Simulation summary

| compound | system | method | remark | lowest segregation energy relative to the same kind of site in bulk CuAl₂ (negative if bound) [eV] |
|---|---|---|---|---|
| interstitial oxygen impurity at the [1-10]-axis (112) symmetric tilt boundary in θ-CuAl₂ | number of solute atoms per unit GB area = 1.21 nm⁻² | DFT-PBEsol | not checked against measurements; may include another fault beside the boundary; a lower structure may exist | -0.15 |